Ag$_4$Al$_3$ in Immm, no. 71 by PBEsol+D3(BJ) → DOS near E$_F$ (about ±0.2 eV) 0.290 states/eV per atom
ZrBrCl, 2D sheet by HISS → electron affinity χ 3.76 eV
Hf$_5$Bi$_4$ in I4/m, no. 87, neutral vacant Hf site (13-fold site), 27-atom simulation cell, Bi-rich chemical potentials by DFT-HSE06 (remark: doubtful: it includes the strain energy of another functional's geometry) → defect formation energy 1.09 eV
Zr$_5$Ti$_2$N$_7$ in R$\bar{3}$m, no. 166 by SCAN+rVV10 (remark: doubtful: it includes the strain energy of another functional's geometry) → formation enthalpy -2.01 eV/atom
Sb4Se3Te3 in Cm, sheet, 1 layer by HSE06@PBE → calculated minimum direct band gap 1.210 eV
Zn3Mo2O9 in P21/m, Pb substituting for Mo (site 2 of 2), 1 in 4 by MS1 → calculated largest gap near E$_F$ 1.240 eV, calculated E$_{LUMO}$ − E$_{HOMO}$ 0.132 eV
MnSn in P6/mmm, (10-10) surface, 12.3 Å film by HISS → total magnetic moment per atom 2.01 μ_B/atom
TiSn$_3$S$_7$Te in P3m1, no. 156, Cl dopant on a S site (site 2 of 7), 1 of 21 replaced by MS-B86bl → DOS near E$_F$ (about ±0.4 eV) 0.380 states/eV per atom